Computed values

1. m-ZrO2, Vac_Zr defect, charge -3, spin 1/2, about C1 symmetry, nucleus: Zr with 7 O at 1.92 to 2.32 Å, 2.12 Å from the atom with the most spin: DD-PBE0 on HSE06 geometries (remark: this charge is never the stable one) e²qQ/h (⁹¹Zr) -32.2 MHz, spin density integrated over the atom's Voronoi cell -0.013 electrons